Computed values

| Formula | Symmetry | Case | Method | Remark | Result |
|---|---|---|---|---|---|
| orthorhombic VNbO4 | Pbcn, No. 60 | nickel atom occupying a vanadium lattice site, on 1 of 8 sublattice sites | GGA-PBEsol | - | density of states within about 0.4 eV of the Fermi energy 0.385 states/eV per atom; near-EF spin polarization 52.37 %; total magnetization of the cell 14.5 Bohr magnetons; largest local magnetic moment (spin contribution) 1.377 Bohr magnetons |
| L12 MnPt3 | Pm-3m | Nb substituting for Mn, 1 in 8 | r²SCAN | doubtful | density of states within about 0.4 eV of the Fermi energy 0.674 states/eV per atom |
| tetragonal WRu3Si2 | P4/mmm, No. 123 | germanium atom occupying a silicon lattice site, dopant: Ge, 25% | r²SCAN | - | density of states within about 0.4 eV of the Fermi energy 0.407 states/eV per atom |
| trigonal WMoCuAl9 | P312, No. 149 | tin atom occupying an aluminum lattice site (site 4 of 4), on 1 of 27 sublattice sites | r²SCAN | - | density of states within about 0.4 eV of the Fermi energy 0.437 states/eV per atom |
| CsCl-type PdAl | - | hafnium atom occupying a palladium lattice site, dopant: Hf, 3.7% | HSE | - | density of states within about 0.4 eV of the Fermi energy 0.281 states/eV per atom |
| tetragonal Ti4NiPt | P4/mmm, No. 123 | - | HSE12s | - | density of states within about 0.4 eV of the Fermi energy 0.540 states/eV per atom |
| rhombohedral V2Mo2Al3 | R-3m, No. 166 | neutral molybdenum on the aluminum site (14-fold site), 28-site supercell | GGA-PBEsol | - | density of states within about 0.4 eV of the Fermi energy 0.663 states/eV per atom |
| cubic TiCo4Cu | F-43m, No. 216 | neutral cobalt on the titanium site, 24-site supercell | GGA-PBEsol | doubtful | density of states within about 0.4 eV of the Fermi energy 1.242 states/eV per atom; near-EF spin polarization -52.78 %; total magnetization of the cell 21.44 Bohr magnetons; largest local magnetic moment (spin contribution) 1.850 Bohr magnetons |
| hexagonal ZrNiCuAl | P-6m2, No. 187 | hafnium atom occupying a zirconium lattice site (8-fold site), on 1 of 8 sublattice sites | WC | - | density of states within about 0.4 eV of the Fermi energy 0.567 states/eV per atom |
| orthorhombic SrAg5Al7 | Imm2, No. 44 | palladium atom occupying a silver lattice site (12-fold site), dopant: Pd, 20% | vdW-DF-cx | - | density of states within about 0.4 eV of the Fermi energy 0.300 states/eV per atom |
| tetragonal Zr3Sb4 | I4/mmm, No. 139 | - | r2SCAN+SOC | - | density of states within about 0.4 eV of the Fermi energy 0.469 states/eV per atom |
| orthorhombic NbRhAs | Pnma, No. 62 | - | DFT-LDA | - | density of states within about 0.4 eV of the Fermi energy 0.688 states/eV per atom |
| trigonal Ta2CrC3 | P-3m1, No. 164 | neutral vacant chromium site, 48-site supercell | r²SCAN | - | density of states within about 0.4 eV of the Fermi energy 0.277 states/eV per atom; near-EF spin polarization 17.12 %; total magnetization of the cell 15.47 Bohr magnetons; largest local magnetic moment (spin contribution) 2.331 Bohr magnetons |
| tetragonal Co6HfZr2Si6 | I4/mmm, No. 139 | bismuth atom occupying a silicon lattice site (site 1 of 3), dopant: Bi, 16.7% | SCAN+rVV10 | - | density of states within about 0.4 eV of the Fermi energy 0.585 states/eV per atom |
| tetragonal Pd5Se8 | I-4m2, No. 119 | neutral selenium self-interstitial, 26-site supercell | DFT-LDA | - | density of states within about 0.4 eV of the Fermi energy 0.451 states/eV per atom |
| delta-Al3Ni2 | - | gallium atom occupying a nickel lattice site, on 1 of 12 sublattice sites | r²SCAN | - | density of states within about 0.4 eV of the Fermi energy 0.226 states/eV per atom |